When Cl/TaSi2(10-12) (adatom, Si-terminated surface, preadsorbed Br at 7.9 nm⁻²) (simulation cell of 1.53 nm² in the surface plane) is calculated with rev-vdW-DF2 (remark: the surface itself rearranges; the layer rearranges into a lower form than its reference; may include a further rebuilding of the surface), the shortest bond from adsorbate Cl to surface Si is 2.17 Å and the shortest bond from adsorbate Cl to surface Ta is 2.64 Å. We ran rev-vdW-DF2 on Ni(tmeda)Cl2 adsorbed on Ni/Si-terminated NiSi(111) precovered with 5.2 Cl per nm² (1.54 nm² cell, tmeda: tetramethylethylenediamine) (remark: the layer rearranges into a higher form than its reference, and a lower one may exist; the search may have missed a lower arrangement of the layer) and found that its shortest bond from adsorbate Cl to surface Si is 2.21 Å, its longest Ni-N bond length within the adsorbate is 2.05 Å, its longest C-N bond length within the adsorbate is 1.49 Å, its C-C bond length within the adsorbate is 1.51 Å and its longest Ni-Cl bond length within the adsorbate is 2.26 Å. When Cl* on Si-terminated tetragonal WSi2(112) with additional Si preadsorbed at a coverage of 12.1 nm⁻² (simulation cell of 1.24 nm² in the surface plane) is calculated with rev-vdW-DF2 (remark: the surface itself rearranges), the shortest bond from adsorbate Cl to surface Si is 2.11 Å.